formula, space group, case, theory, nearest-neighbor distance averaged over all atoms [Å], average nearest-neighbor distance at the 4-coordinate Sn site [Å]
SnSi5, Imm2, on the lattice of GeSi5, r2SCAN meta-GGA, 2.328, 2.512